DFT results

crystal  space group  case  functional  remark  result  measured
Zr₅Rh₄Cu  P4/mmm, No. 123  -  HSE06  doubtful: it includes the strain energy of another functional's geometry  formation energy per atom -0.76 eV/atom  -
β-TaNO  P2₁/c, No. 14  Ga-for-Ta substitution (Ga_{Ta}), 1 out of 8  HSE06  -  calculated largest eigenvalue gap in the neighborhood of the Fermi level 1.018 eV; calculated highest occupied to lowest unoccupied eigenvalue gap 0.812 eV; M_tot per cell 2 μB; largest on-site spin moment 0.587 μB  undoped TaNO (P21/c): band gap 2.5 eV (approximate value)
CuAl₃  I4/mmm, No. 139  Ga-for-Al substitution (Ga_{Al}) (site 1 of 2), 1 out of 24  PBEsol  -  near-Fermi-level density of states (DOS, window half-width ≈ 0.4 eV) 0.366 states/eV per atom  -
Ni₂CuS₆  C2/m, No. 12  -  HSE06+D3(BJ)  -  calculated electronic band gap 0.00 eV  -
Ta₂PtAl₃  R-3m, No. 166  neutral Pt vacancy (V_{Pt}), supercell of 24 atoms  PBEsol  -  near-Fermi-level density of states (DOS, window half-width ≈ 0.4 eV) 0.521 states/eV per atom  -
HfPtSi  Pnma, No. 62  Nb-for-Hf substitution (Nb_{Hf}), 1 out of 8  optB88-vdW  doubtful: it includes the strain energy of another functional's geometry  ΔE_sub 0.91 eV  -
AgSnSb  F-43m, No. 216  (110) surface plane, 11.9 Å thick film  LAK  doubtful: it includes the strain energy of another functional's geometry  γ_surf 0.30 J m⁻²  -
Nb₃WMo₂  Cmmm, No. 65  -  MACE-MPA-0 (machine-learned potential)  without LO-TO splitting  highest Γ-point phonon frequency 245 cm-1  -
AuIn  P6₃/mmc, No. 194  (10-10) surface plane, 3.7 Å thick film  HSE06  doubtful  near-Fermi-level density of states (DOS, window half-width ≈ 0.2 eV) 0.406 states/eV per atom  -
Pd3Cu2  C2/m  -  EAM (force field)  -  mean atomic volume 13.8 Å^3/atom  -
PbGe₂Si₅  Fmm2, No. 42  -  optB88-vdW  -  harmonic mean of the directional hole effective masses 0.096 m₀; median optical transition energy E_med 2.921 eV  -
Y₆P₂As₃Sb  C2/m, No. 12  -  r²SCAN  -  mean atomic volume 25.0 Å^3/atom  -
Sn₃S₂Se₄  -  neutral Se-on-Sn antisite defect (Se_{Sn}) (next to 4 S and 2 Se) in a sheet, 27-atom cell, μi = μi(pure element)  LDA  doubtful: it includes the strain energy of another functional's geometry  ΔEf 1.67 eV  -
La₅Pt₂  C2/c, No. 15  -  r²SCAN  -  a 17.58 Å; cell length b 6.884 Å; unit-cell edge length c 7.331 Å; calculated density 8.175 g cm⁻³; average nearest-neighbor distance ⟨dNN⟩ 2.963 Å; ∠(a, c) of the conventional cell 96.65 deg  -
Hf₅ZrRu₆  Cmmm, No. 65  neutral Hf vacancy (V_{Hf}) (site 1 of 3), 36-atom cell, μi = μi(pure element)  MACE-MPA-0 (machine-learned potential)  -  ΔEf 3.82 eV  -
W₃Si₄  I4/mmm, No. 139  (100) surface plane, 4.8 Å thick film  PET-MAD-S 1.6 (machine-learned potential)  -  γ_surf 2.98 J m⁻²  -
α-PbO2-type GeO₂  Pbcn, No. 60  B-for-Ge substitution (B_{Ge}), 1 out of 8  r²SCAN  -  M_tot per cell 1 μB; largest on-site spin moment 0.548 μB  -
Mg₂Zn₃Al  R-3m, No. 166  Hg-for-Zn substitution (Hg_{Zn}), 1 out of 12  r²SCAN  -  a 5.250 Å; unit-cell edge length c 12.74 Å; average distance from the dopant site to its 6 nearest neighbors 2.745 Å; lattice volume change on a per-atom basis 2.359 %  -
Hg₂As₃Br  C2/c, No. 15  Zn-for-Hg substitution (Zn_{Hg}), 1 out of 12  PBEsol  -  ΔE_sub -0.33 eV  -
Mg₆CuZn  I4/mmm, No. 139  -  HISS  -  near-Fermi-level density of states (DOS, window half-width ≈ 0.2 eV) 0.310 states/eV per atom  -
Cd4SSeTe2  Pmmm  -  PET-OMAD-S (machine-learned potential)  -  mean atomic volume 24.2 Å^3/atom  -
K₂AgAuS₂  C2/m, No. 12  (010) surface plane, 6.3 Å thick film  HISS  -  calculated smallest valence-to-conduction band gap at the same k-point 3.486 eV  -
sphalerite ZnTe  -  Ti-for-Zn substitution (Ti_{Zn}), 1 out of 16  r2SCAN+rVV10  -  M_tot per cell 2 μB; largest on-site spin moment 1.625 μB  -
Hf₂ZrRh  P4/mmm, No. 123  -  vdW-DF-cx  -  near-Fermi-level density of states (DOS, window half-width ≈ 0.4 eV) 0.996 states/eV per atom  -
ScAg₂CoF₇  Imma, No. 74  Cl-for-F substitution (Cl_{F}) (next to 1 Sc), 1 out of 28  r²SCAN  not the ground state; doubtful: the cells may be in different spin or electronic states, so their differences needn't come from the stated change  lattice volume change on a per-atom basis 1.302 %  -
Fe₄Pt₄Ni₅  P-1, No. 2  neutral Fe vacancy (V_{Fe}), supercell of 26 atoms  PBEsol+DMFT  -  largest long-lived d-shell local moment in the paramagnetic state 2.748 μB; maximum equal-time d-shell moment 2.926 μB  -
CeSeF  P4/nmm  -  PBEsol  -  net spin moment 0.32 Bohr magnetons per atom  -
NiI₃  R-3, No. 148  nanosheet, number of layers: 2  r2SCAN+D3(BJ)  -  spin polarisation in the vicinity of the Fermi level 87.98 %; largest on-site spin moment 1.174 μB  -
Na2TcI6  R-3  sheet, 1 layer  r2SCAN+rVV10  -  work function φ 5.95 eV  -
Zr₂Cu₂Si₂AsP  P4mm, No. 99  -  r²SCAN  -  a 3.614 Å; unit-cell edge length c 9.614 Å  -
Mg₂La₃Au₃Sn  Amm2, No. 38  Ga-for-Mg substitution (Ga_{Mg}), 1 out of 8  HSE06  doubtful: it includes the strain energy of another functional's geometry  ΔE_sub -0.18 eV  -
GaAl₃AsSb₃  P3m1, No. 156  (11-20) surface plane, 10.7 Å thick film  r²SCAN  -  γ_surf 0.52 J m⁻²  -